Computed values

AgAlO₂ (P6₃/mmc, #194) / r2SCAN, without spin-orbit coupling, at 300 K / electron density-of-states effective mass 0.65 m_0 / valence-band DOS effective mass 17.36 m_0
BaGa₄Se₇ (Pc, #7) / r2SCAN+rVV10, without spin-orbit coupling, at 300 K / electron density-of-states effective mass 0.24 m_0 / valence-band DOS effective mass 1.40 m_0
BeSiN₂ (P4₁2₁2, #92) / a calculation of effective masses (r2SCAN on HSE06's structure, without spin-orbit coupling) / electron density-of-states effective mass 0.80 m_0 / valence-band DOS effective mass 1.56 m_0 / average hole effective mass 1.47 m_0 / minimum CB to CB+1 separation ΔE_min around the CBM 0.13 eV / effective electron mass m_n* in the direction of lowest mass 0.45 m_0 / m*_e along the heaviest axis 0.64 m_0
schafarzikite-type ZnSb₂O₄ / a calculation of effective masses (r2SCAN on HSE06's structure, without spin-orbit coupling) / electron density-of-states effective mass 3.16 m_0 / valence-band DOS effective mass 4.66 m_0 / average hole effective mass 1.66 m_0 / minimum CB to CB+1 separation ΔE_min around the CBM 0.00 eV / effective electron mass m_n* in the direction of lowest mass 0.60 m_0 / m*_e along the heaviest axis 4.24 m_0